Computed values

[transition-state theory on PBEsol with r2SCAN+rVV10's prefactor] lone O ad-atom directly on GaN(10-10), with no layer in between (remark: the same calculation in r2SCAN+rVV10 missed its lab check on barriers; the program warned about an electronic state): rate per path of hopping in the easiest direction (25 °C) = 9.1e-08 s⁻¹, rate per path of hopping in the easiest direction (100 °C) = 0.0012 s⁻¹, rate per path of hopping in the easiest direction (250 °C) = 56 s⁻¹, rate per path of hopping in the easiest direction (400 °C) = 23000 s⁻¹